According to WC, a Sn5Te6(110) slab in #12 (12.4 Å thin film) has a N(E) within ~0.2 eV of EF of 0.510 states/eV per atom. According to PBEsol, a Cu2MgO3(010) slab in #59 (9.3 Å thin film) has a N(E) within ~0.2 eV of EF of 0.612 states/eV per atom. According to r2SCAN, La3Te2S in #164 has a N(E) within ~0.2 eV of EF of 0.660 states/eV per atom. At the r2SCAN level, a Zr3O2(10-11) slab in #167 (11.5 Å thin film) shows a N(E) within ~0.2 eV of EF of 0.485 states/eV per atom. According to PBEsol, a Mo3ZrHf2N6(10-10) slab in #189 (13.2 Å thin film) has a N(E) within ~0.2 eV of EF of 0.392 states/eV per atom. At the v2-sregTM level, PdPt3 in #194 shows a N(E) within ~0.2 eV of EF of 1.815 states/eV per atom. At the PBEsol level, a ZrHf2Sc3N6(010) slab in #12 (14.3 Å thin film) shows a N(E) within ~0.2 eV of EF of 0.331 states/eV per atom. According to r2SCAN+SOC, a Ti2La3N6(101) slab in #139 (7.7 Å thin film) has a N(E) within ~0.2 eV of EF of 0.261 states/eV per atom. At the r2SCAN+SOC level, V8Au in I4/mmm shows a N(E) within ~0.2 eV of EF of 0.959 states/eV per atom. According to BLYP, a (001)-cut slab of CsBH4 (≈14-Å-thick layer with the outermost H substituted by Br, indices in the ordered crystal's lattice basis) has a N(E) within ~0.2 eV of EF of 0.220 states/eV per atom. At the PBEsol level, a layered MoLiO2(10-10) slab in #166 (8.0 Å thin film) (remark: doubtful: the cells may differ in a second way, such as a distortion that only some of them made, so their differences needn't come from the stated change) shows a N(E) within ~0.2 eV of EF of 0.354 states/eV per atom. According to SG4, a (100)-cut slab of GaInAu3Sb (≈8-Å-thick layer with the outermost In substituted by Pb, indices in the ordered crystal's lattice basis) has a N(E) within ~0.2 eV of EF of 0.357 states/eV per atom. At the PBEsol level, a (110)-cut slab of AlCr4 (~9 Å slab cut parallel to {310} of the cubic parent structure, with Mn occupying the outermost Cr sites) (remark: doubtful) shows a N(E) within ~0.2 eV of EF of 0.824 states/eV per atom, an electron spin polarization in an energy window around EF of 5.89 % and a highest spin magnetic moment among all atomic sites of 3.104 Bohr magnetons. At the HSE06 level, Mo6W in #139 shows a N(E) within ~0.2 eV of EF of 0.396 states/eV per atom. At the WC level, an InCoTi2(110) slab in #12 (9.0 Å thin film) shows a N(E) within ~0.2 eV of EF of 0.892 states/eV per atom. At the r2SCAN+SOC level, the (001) surface of HfAuIn in Cmcm (6.8 Å film) shows a N(E) within ~0.2 eV of EF of 0.605 states/eV per atom.